Calculated properties

rev-vdW-DF2 predicts that the elementary step CF3C(O)O* + * → CF3CO* + O* on Ir(211) (remark: not checked against measurements) has a reaction energy (each species adsorbed separately) of -0.18 eV.
HSE06-D3(BJ)//r2SCAN+rVV10 with a CCSD(T) cluster correction predicts that the etch step (*Ge)2(*GeH)Ge(OH) + HCl(g) → (*Ge)2(*GeH)GeCl + H2O(g) (HCl replacing OH) on (100) face of germanium in the 2×1 reconstruction, with each dimer passivated by one OH and one H and OH confined to one side of the row (at the Ge that starts bonded to O at 1.80, Ge at 2.44, Ge at 2.45 and Ge at 2.52 Å, whose 1.80 Å bond breaks, 1.28 nm² cell) (remark: not checked against measurements) has a reaction energy (from the separated reactants to the separated products) of -0.59 eV, a reaction energy (from the separated reactants to the adsorbed products, before desorption) of -1.15 eV and a desorption energy of the gaseous product of 0.55 eV.
optB88-vdW//rev-vdW-DF2 predicts that the CH2CHCH* → C2H2* + CH2* reaction on nickel-terminated δ-Ni2Si(100) (axes b < a < c) (remark: not checked against measurements) has a reaction energy (each species adsorbed separately) of 0.61 eV.
rev-vdW-DF2 gives the reaction cyclo[C(CH2CH3)(SiCl)CHCHCHCH]* → cyclo[C(CH2CH3)(Si)CHCHCHCH]* + Cl* on Ni/Si-terminated NiSi(010) (axes b < a < c) (remark: not checked against measurements) a reaction energy (each species adsorbed separately) of -0.03 eV.
RPBE//r2SCAN+rVV10 gives the reaction SiH2Cl* + H* → SiH2* + HCl(g) (elimination from an adsorbed fragment; the group's Cl leaves with the other site's H) at an atom of a step's edge and the lower terrace's nearest (C-SiH2Cl and Si-H) on otherwise H-passivated 4H-SiC(0001) surface with bilayer-high steps (2.62 nm² cell) (remark: not checked against measurements; the reference surface relaxed to a lower form) a reaction energy (to the separated products) of 1.01 eV, a reaction energy (to the adsorbed products, before desorption) of 1.06 eV and a desorption energy of the gaseous product of -0.05 eV.
RPBE//r2SCAN+rVV10 predicts that the reaction SiMe2(C2H4CF3)(NMe2) → C7H15F3NSi* + H* (by C-H scission; SiMe2(C2H4CF3)(NMe2) = (dimethylamino)dimethyl(3,3,3-trifluoropropyl)silane) on clean ruthenium (0001) surface (1.01 nm² cell) (remark: not checked against measurements) has a reaction energy (from the separated reactants to the adsorbed products, with the surface annealed) of 0.41 eV.
rev-vdW-DF2 gives the reaction HCl* → Cl* + H* on Si-terminated MnP-type RhSi(011) (axes b < a < c) (remark: not checked against measurements) a reaction energy (each species adsorbed separately) of -1.31 eV.
rev-vdW-DF2 predicts that the elementary step AlH3F* + * → AlH2F* + H* on W(110) (remark: this method puts whole depositions too far uphill) has a reaction energy (each species adsorbed separately) of -0.21 eV.
RPBE//rev-vdW-DF2 gives the reaction CH3NH2* → CH2NH2* + H* on Si-terminated TiSi(210) (axes b < c < a) (remark: not checked against measurements) a reaction energy (each species adsorbed separately) of 0.95 eV.
optB88-vdW//rev-vdW-DF2 predicts that the reaction Ir(EtCp)(cod)* → Ir(cyclo[CH2CH2CHCHCH2CHCHCH])(EtCp)* + H* on Al/Ir-terminated IrAl(110) (cod: 1,5-cyclooctadiene) (remark: this method puts whole depositions too far uphill) has a reaction energy (each species adsorbed separately) of -1.13 eV.
RPBE//r2SCAN+rVV10 predicts that the etch step HBr(g) → Br (on 1 Cu) + H (on 1 O) (HBr splitting its H-Br bond, starting over Cu and O) on clean (111) facet of Cu2O (1.24 nm² cell) (remark: not checked against measurements; the surface is metastable, as it has a lower form) has a reaction energy (from the separated reactants to the product) of -1.35 eV.
rev-vdW-DF2 predicts that the reaction Rh(acac)(cod)* → Rh(cod)* + acac* on Rh(211) (acac: acetylacetonate, cod: 1,5-cyclooctadiene) (remark: this method puts whole depositions too far uphill) has a reaction energy (each species adsorbed separately) of -1.33 eV.
r2SCAN+rVV10 gives the reaction O-H* + MoO2Br2 → O-MoOBr2(OH)* on amorphous Ta2O5 with 4.7 OH/nm² (1.27 nm² cell) (remark: not checked against measurements; one patch of a glass that a learned potential made; other bonds change too; the slab has a lower form) a reaction energy (from the separated reactants to the adsorbed products, with the surface annealed) of -1.58 eV.
optB88-vdW//rev-vdW-DF2 predicts that the reaction Pt(MeCp)(CH3)3* → Pt(MeCp)(CH2)(CH3)2* + H* on Si-terminated PtSi(011) (axes b < a < c) (remark: this method puts whole depositions too far uphill) has a reaction energy (each species adsorbed separately) of -1.80 eV.
ωB97M-V//r2SCAN+rVV10 gives the reaction Hf(NMe2)4 → HfC8H24N4(H)* (in which the surface's O-H bond parts, with what it took from the surface in brackets; Hf(NMe2)4 = tetrakis(dimethylamido)hafnium) at a full inhibitor layer of acetylacetone (enol) (bound by Hacac + OH* → C5H7O2* + H2O; 3.3 per nm²), less one molecule per cell, on amorphous HfO2 with 6.7 OH/nm² (1.19 nm² cell) (remark: not checked against measurements; one patch of a glass that a learned potential made) a reaction energy (from the separated reactants to the adsorbed products) of -0.87 eV.
RPBE//rev-vdW-DF2 predicts that the reaction TiBr2* → TiBr* + Br* on N/Ti-terminated TiN(100) (remark: this method puts whole depositions too far uphill) has a reaction energy (each species adsorbed separately) of 1.19 eV.
RPBE//rev-vdW-DF2 predicts that the NH3* + Cl* -> NH2* + HCl* step on the Si-terminated C54-TiSi2(111) slab (remark: not checked against measurements) has a reaction energy (each species adsorbed separately) of 0.61 eV.
optB88-vdW//rev-vdW-DF2 gives CoSi2(111), Si-terminated: cyclo[CCCHCHCH]* → CHCHCHCC* (remark: not checked against measurements) a reaction energy (each species adsorbed separately) of 0.65 eV.
ωB97M-V//r2SCAN+rVV10 predicts that the reaction C4H12NOSi* + H2 → C4H13NOSi + H* at a full inhibitor layer of bis(dimethylamino)dimethylsilane (bound by SiMe2(NMe2)2 + H* → SiC4H12N* + C2H7N; 2.3 per nm²) on hydroxylated monoclinic ZrO2(-111) with 4.5 bridging OH nm⁻² (1.33 nm² cell) (remark: r2SCAN+rVV10 missed its lab check on layers' densities and losses; other bonds change too) has a reaction energy (from the separated reactants to the separated products) of 2.90 eV and a desorption energy of the gaseous product of 1.39 eV.
rev-vdW-DF2//r2SCAN+rVV10 gives the etch step (*Si)GeBr3 + H(g) → *Si• + GeHBr3(g) (H• breaking the last Ge-Si back bond, from the Ge side) on mono-H-terminated Si(111), one H per top-layer Si (1.15 nm² cell) (remark: not checked against measurements; its electronic state is in doubt) a reaction energy (from the separated reactants to the adsorbed products, before desorption) of -0.91 eV and a desorption energy of the gaseous product of 0.37 eV.
optB88-vdW//r2SCAN+rVV10 predicts that the reaction MoO2Cl2 → MoO2Cl* + Cl* at a full inhibitor layer of methanesulfonic acid (bound by MeSO3H → CH3SO3* + ½ H2; 5.9 per nm²) on bare Mo(110) (1.54 nm² cell) (remark: not checked against measurements; includes a rearrangement of the surface; the inhibitors move aside, over an unknown barrier) has a reaction energy (from the separated reactants to the adsorbed products) of 0.11 eV.
RPBE//r2SCAN+rVV10 predicts that the etch step *TaCl4 + *Cl → TaCl5(g) (the Ta is an adatom, and takes Cl from the terrace) on Ta(110) with 0.8 Cl/nm² on the terrace (1.23 nm² cell) (remark: not checked against measurements; its electronic state is in doubt; the initial surface has a lower form) has a reaction energy (to the adsorbed product in its lowest form found) of 0.40 eV.
HSE06-D3(BJ)//r2SCAN+rVV10 gives the reaction O-H* + HfCl4 → O-HfCl3* + HCl at a full inhibitor layer of (dimethylamino)trimethylsilane (bound by SiMe3(NMe2) + H* → SiC3H9* + C2H7N; 2.5 per nm²), less one molecule per cell, on amorphous Si2N2O (1.7 NH2/nm², 3.4 OH/nm², 3.4 NH/nm²) (1.18 nm² cell) (remark: not checked against measurements; its edge-sharing tetrahedra may be unusually reactive; one patch of a glass that a learned potential made; the slab has a lower form) a reaction energy (from the separated reactants to the adsorbed products) of -0.74 eV and a reaction energy (from the separated reactants to the separated products) of -0.54 eV.
rev-vdW-DF2 predicts that adsorbed TaBr5 + adsorbed Al → adsorbed TaBr4 + adsorbed AlBr on Al-terminated Al3Ta(110) (remark: this method puts whole depositions too far uphill; the surface itself rearranges) has a reaction energy (each species adsorbed separately) of -0.90 eV.